DFT results

Q: What does ωB97M-V//r²SCAN+rVV10 give for EtOH adsorbed on amorphous SiO2 with 2.1 OSiMe3 and 2.1 OH per nm² (molecularly adsorbed at 0.69 per nm²) (remark: not checked against measurements; distant slab atoms move, so it may depend on the cell's size; one small patch, and a learned potential made the glass; the surface is metastable, as it has a lower form)?
A: The adsorption energy (negative if bound) is -0.83 eV.

Q: What does HSE06-D3//r²SCAN+rVV10 give for HBr adsorbate on a hydroxylated monoclinic ZrO2(-111) surface with a bridging OH coverage of 4.5 per nm² (molecularly adsorbed at 0.75 per nm²) (remark: not checked against measurements; at best metastable, as a reacted form is lower in r2SCAN+rVV10)?
A: The adsorption energy (negative if bound) is -0.49 eV.

Task: estimate the HSE06-D3//r²SCAN+rVV10 result for atomic Cl adsorbed on fluorinated MgO(111), with 13.1 bridging F per nm² (coverage 1.09 per nm²) (remark: not checked against measurements).
Answer: adsorption energy (negative if bound) -0.17 eV and adsorption energy (against half a free Cl2 molecule) 1.14 eV

Q: What does RPBE//rev-vdW-DF2 give for Rh(Me-amd)(CO)2 adsorbed on Rh(111) precovered with 23.5 B per nm² (1.57 nm² cell, Me-amd: N,N'-dimethylacetamidinate) (remark: the same calculation in rev-vdW-DF2 missed its lab check on clean surfaces; the surface itself rearranges; an adsorbed state may be short-lived; the layer has a lower arrangement that the search missed; the search may have missed a lower arrangement of the layer)?
A: The adsorption energy (negative if bound) is -0.25 eV.